{"formula": "α-cristobalite SiO2(101) with single silanols (one OH per surface Si) at 4.9 per nm²", "case": "reaction Zr-O-H* + Hf(NMe2)4 → Zr-O-Hf(NMe2)3* + HNMe2 (next cycle's ligand exchange; following O-H* + ZrCl4 → O-ZrCl3* + HCl and then O-ZrCl3* + H2O → O-ZrCl2(OH)* + HCl and then O-ZrCl2(OH)* + H2O → O-ZrCl(OH)2* + HCl and then O-ZrCl(OH)2* + H2O → O-Zr(OH)3* + HCl; the grafted Zr is bonded to one O and one OH of the surface), cell cross-section 1.63 nm² parallel to the surface", "xc": "HSE06-D3(BJ)//r2SCAN+rVV10", "remark": "r2SCAN+rVV10 missed its lab check on barriers; a lower path may exist", "activation energy from the adsorbed state [eV]": 0.15, "apparent activation energy (TS relative to the separated reactants) [eV]": -1.79, "backward barrier from the adsorbed products [eV]": 1.01, "energetic span δE, max(E_j − E_i) with state j after state i, desorption included [eV]": 1.41}
{"formula": "silicon (100)-(2×1) with a single fluorine on each dimer atom", "case": "etch step (*Ge)2SiF2 → the surface without it + SiF2(g) (SiF2 leaving; once the site has reacted with 1 F2; Ge in place of three of the site's Si neighbours), simulation cell with a 1.18 nm² cross-section parallel to the surface", "xc": "r2SCAN+rVV10", "remark": "this method missed its lab check on barriers; a lower path may exist; no saddle was found", "E_a [eV]": 2.98, "highest overall barrier between any state and a later state, with the desorption step counted [eV]": 2.98}